Simulation summary

| Crystal | Space group | Case | Method | Remark | ω_max(Γ) [1/cm] |
|---|---|---|---|---|---|
| In5BP2As4 | P1 | - | PET-OMAD-S+D3(BJ) (machine-learned potential) | without LO-TO splitting | 729 |
| GeP | - | sheet, +2.25% biaxial strain in its plane | DFT (PBEsol) | without LO-TO splitting | 358 |